RhAgS$_{2}$ [R-3m, No. 166] was studied in DFT-HSE06, where its cell volume per atom equals 19.3 Å³ per atom. Within DFT (LDA), HfCaN$_{2}$ [P4/nmm, No. 129] is found to have a mean high-frequency relative permittivity of 6.805, a directionally averaged long-wavelength refractive index of 2.609 and a birefringence Δn (n$_{e}$ − n$_{o}$) of -0.019.